Computed values

We ran r2SCAN on r2SCAN+rVV10 geometries on a C atom (bonded to 2 O and C) of intact adsorbed acetic acid on am-HfO$_2$ with a surface F concentration of 6.7 at./nm² (adsorbed at a surface density of 0.84 × 10¹⁴ per cm²) (remark: one small patch, and a learned potential made the glass; the surface is metastable, as it has a lower form; at best metastable, as a reacted form is lower; a bond of the surface opens) and found that its C Bader charge (ground state) is 1.59 e.
When a C atom (in C2H5Zn; bonded to 3 H and C) of the adsorbed product of the step N-H* + ZnEt2 → N-ZnEt* + C2H6 on NH$_2$/H-terminated AlN(10$\bar{1}$0) (one NH$_2$ on each top-layer Al, one H on each top-layer N) (adsorbed at a surface density of 1.08 × 10¹⁴ per cm²) is calculated with r2SCAN on r2SCAN+rVV10 geometries (remark: the product may have lower forms), the C Bader charge (ground state) is 0.02 e, the Q$_{Bader}$ of C (final state, incl. core-hole charge) is -1.10 e and the change in adsorbate Bader electron population from the ground state to the core-hole state (overestimates electron transfer) is 0.14.